When a surface Si atom (bonded to 3 Si, and to Cl of the adsorbate; 0.3 Å below the adsorbate-free surface's top heavy atom; one of 2 alike) beside reacted HfCl4 (split into Cl2Hf (on Si) and 2 × Cl (on Si)) on clean Si(100)-p(2×2) with buckled dimers (adsorbed at an areal density of 0.85/nm²) is calculated with r2SCAN+rVV10 (remark: other products may be lower), the shortest bond length Si-Si is 2.35 Å, the longest bond length Si-Si is 2.42 Å and the bond length Si-Cl (to the adsorbate) is 2.07 Å.